First-principles data

We ran transition-state theory on r2SCAN+rVV10 (no better than guessing on published processes) on the initial uptake of tetrakis(dimethylamido)hafnium after the inhibitor acetic acid (100 Pa; a layer with a one-molecule gap in each cell wherever it stays, which leaves SiOCH with none) on bare W(110) versus methylated amorphous SiO2 (SiOCH model) with 2.8 Si-CH3 per nm² and 1.4 OH per nm² (under 10 Pa of precursor) (remark: this method missed its lab check on sticking probabilities; first steps on ideal surfaces, not a film's selectivity; one patch of a glass that a learned potential made; the slab may have a lower form; this approach missed its lab check on selectivity; uptake on SiOCH may be too high; uptake on W(110) is rough) and found that its log10 of the uptake rate ratio of W(110) to SiOCH at 150 °C is -29.3, its log10 of the uptake rate ratio of W(110) to SiOCH at 250 °C is -25.8 and its log10 of the uptake rate ratio of W(110) to SiOCH at 350 °C is -23.3.